Crystal, Symmetry, Case, Functional, Remark, Result
Al4Se3S, P3m1, +1.5% biaxial strain in the (0001) plane, PET-OMAD-S+D3(BJ) (machine-learned potential), -, energy relative to the unstrained structure 3.557 meV/atom; direction-averaged in-plane stress σip (positive for tension) 1.647 GPa
Sc2GeHfO7, #8, +2% biaxial (001) strain at constant perpendicular cell length, PET-MAD-S 1.6 (machine-learned potential), -, energy relative to the unstrained structure 10.70 meV/atom; direction-averaged in-plane stress σip (positive for tension) 6.104 GPa
MgCo6Ge6, #191, +1% biaxial (10-10) strain at constant perpendicular cell length, SevenNet-0 (machine-learned potential), -, energy relative to the unstrained structure 3.054 meV/atom; direction-averaged in-plane stress σip (positive for tension) 3.591 GPa
SnGeO4, #14, under biaxial strain of -0.8% in the (001) plane, rigid-ion Morse (force field), -, energy relative to the unstrained structure 2.227 meV/atom; direction-averaged in-plane stress σip (positive for tension) -4.574 GPa
Fe5Co4Ni, #123, under biaxial strain of +0.5% in the (001) plane, EAM (force field), -, energy relative to the unstrained structure 0.200 meV/atom; direction-averaged in-plane stress σip (positive for tension) 0.568 GPa
MgLaTl, #189, +1.6% [11-20] uniaxial strain, PET-OMAD-S (machine-learned potential), -, energy relative to the unstrained structure 0.542 meV/atom; uniaxial normal stress (compression negative) 0.553 GPa
BST50, #99, under biaxial strain of +3% in the (001) plane, CHGNet 0.3.0 (machine-learned potential), -, energy relative to the unstrained structure 17.08 meV/atom; direction-averaged in-plane stress σip (positive for tension) 6.909 GPa
RbAu3S2, #12, -0.75% [010] uniaxial strain, PBE, -, energy relative to the unstrained structure 0.823 meV/atom; uniaxial normal stress (compression negative) -1.111 GPa
VFeP2S6, #5, under biaxial strain of +2% in the (001) plane, r2SCAN+rVV10, doubtful: it includes the strain energy of another functional's geometry, energy relative to the unstrained structure 12.62 meV/atom
Sc3InN4, #12, under biaxial strain of -0.5% in the (001) plane, PET-OMAD-S+D3(BJ) (machine-learned potential), -, energy relative to the unstrained structure 0.771 meV/atom; direction-averaged in-plane stress σip (positive for tension) -2.208 GPa
V2WMoS8, #25, under biaxial strain of +0.75% in the (010) plane, PBE+D3(BJ), -, energy relative to the unstrained structure 1.262 meV/atom; direction-averaged in-plane stress σip (positive for tension) 1.816 GPa
CoCl2, -, "sheet, +1.2% biaxial strain in its plane", PET-OMat-S (machine-learned potential), -, "energy relative to the unstrained structure 1.627 meV/atom; average in-plane stress σ2D (+ tensile, − compressive) 0.616 N/m"